Computed values

DFT-PBEsol predicts that a (010) surface slab of LuNi (about 8 Å thick, with La for the outermost Lu) has a mean nearest-neighbour distance of 2.559 Å, a thickness excluding van der Waals radii of 6.559 Å and a distance from a substituted site to the nearest host atom in the film of 2.756 Å.
DFT-r2SCAN gives Ge2Si5C (space group Cm) a cell volume per atom of 18.9 A^3/atom.
DFT-r2SCAN gives Ba4CoNi3Ga8 (space group Cm) a DOS within ~0.4 eV of EF of 0.607 states/eV per atom and a ΔE_mix vs. Cmcm BaNiGa2 and Cmcm BaCoGa2 of -0.718 meV per atom.
rVV10 predicts that Hf3Ta2S3Se7 (space group P3m1) has a DOS within ~0.4 eV of EF of 0.350 states/eV per atom.
DFT-r2SCAN predicts that a neutral Se vacancy (next to 2 Cd, 1 Mg and 1 Zn) in MgCdZnSe3 (space group Cm) (36-atom cell, from the pure elements) has a defect formation enthalpy ΔHf of 3.21 eV.
PET-OMAD-S (machine-learned potential) predicts that Ag2ZnIn2S5 (space group Cm) has a ΔEf of -0.49 eV/atom.
r2SCAN+rVV10 predicts that a MgSnFeF6(100) slab (space group C2) (10.5 Å film) (remark: doubtful: it includes the strain energy of another functional's geometry) has an E_surf of 0.50 J m-2.
DFT-PBEsol predicts that a neutral missing Sn atom in Cd3SnSe4 (space group P4/mmm) (32-atom cell) has a DOS within ~0.4 eV of EF of 0.180 states/eV per atom.
DFT-HSE06 predicts that Bi on the Si site (next to 1 Ir, 4 Ni and 4 Pd) in IrPdNi2Si2 (space group P4mm) (1 in 8) has a DOS within ~0.4 eV of EF of 0.229 states/eV per atom.
r2SCAN+D3(BJ)+SOC gives Al substituting for Si in MgPtSi (space group Pnma) (1 in 16) a DOS within ~0.4 eV of EF of 0.274 states/eV per atom.
PET-OMat-S (machine-learned potential) predicts that a neutral missing Ni atom in Fe2Ir9Ni (space group P4/mmm) (48-atom cell, from the pure elements) has a defect formation enthalpy ΔHf of 1.62 eV.
PET-MAD-S 1.6+D3(BJ) (machine-learned potential) predicts that CsRbLiSb (space group P21/m) has a transverse sound velocity vt of the polycrystalline aggregate of 1.417 km s⁻¹ and a θD^el of 137.5 K.
DFT-HSE06 predicts that Cu2InAlS4 (space group Fmm2) (remark: doubtful: a label or description may not fit the structure that was computed) has an a-axis length of 7.668 Å and a cell length b of 7.664 Å.
DFT-PBEsol predicts that LaPt2Ni3 (space group P6/mmm) has a DOS within ~0.4 eV of EF of 1.038 states/eV per atom, a spin polarization near EF of -15.18 %, a Voigt–Reuss–Hill shear modulus of 70.23 GPa, an E_VRH of 185.3 GPa, a largest atomic spin magnetic moment of 0.259 μB and a Voigt-Reuss-Hill Poisson ratio ν_VRH of 0.319.
MS-B86bl predicts that an Ag3Cu(11-20) slab (space group R-3m) (7.0 Å film) has a calculated Eg of 0.00 eV.
vdW-DF-cx predicts that K2SrZn2S4 (space group C2/m) has a calculated Eg of 2.10 eV.
DFT-HSE06 gives Nb2Zr2B3 (space group C2/m) a DOS within ~0.4 eV of EF of 0.277 states/eV per atom, a Voigt–Reuss–Hill shear modulus of 112.6 GPa, an E_VRH of 277.1 GPa, a highest zone-center phonon frequency of the computed cell of 642.9 cm-1, a Voigt-Reuss-Hill Poisson ratio ν_VRH of 0.231 and a longitudinal sound speed in the polycrystalline material of 7.066 km s⁻¹.
MACE-MPA-0 (machine-learned potential) gives Nb2CoAl3 (space group P63/mmc) a cell volume per atom of 15.0 A^3/atom.
DFT-HSE06 gives Sb substituting for Ta in Ta2O5 (space group Cmmm) (1 in 8) (remark: doubtful: it includes the strain energy of another functional's geometry) a substitution energy E_sub of 5.83 eV.
mBJ predicts that a neutral missing Mg atom (5-fold site) in Mg2CuTeO6 (space group P1) (30-atom cell) has a net spin magnetic moment per cell of 3 μB and a largest atomic spin magnetic moment of 1.105 μB.
r2SCAN+D3(BJ) predicts that PdV2Te6 (space group C2/m) has a DOS within ~0.2 eV of EF of 0.616 states/eV per atom, a spin polarization near EF of 55.56 % and a largest atomic spin magnetic moment of 1.835 μB.
DFT-r2SCAN gives Se on the Si site in SiO2 (space group P6322) (1 in 12) (remark: doubtful) a substitution energy E_sub of 9.35 eV.
MACE-MPA-0 (machine-learned potential) predicts that SrCa3Zr4N8 (space group C2/m) has a θD^el of 622.3 K.
DFT-r2SCAN predicts that a Cd2Zn3S3Se2(11-20) slab (space group R3m) (8.0 Å film) has an EA of 3.89 eV.